DFT results

perovskite-type BaZrO$_3$ in which tin replaces 6 of the zirconium atoms in 8 formula units, quasi-random site occupation (one cell), zero-stress geometry by DFT-LDA (remark: not checked against measurements) => total energy minus the combined energy of 0.25 BaZrO$_3$ and 0.75 BaSnO$_3$, each in the perovskite structure -61.9 meV per formula unit